* Mg8AuZn2 [Immm]: r²SCAN colour CIELAB (L*) 91, colour CIELAB (a*) 0.00, colour CIELAB (b*) 0.00, colour CIELAB (C*) 1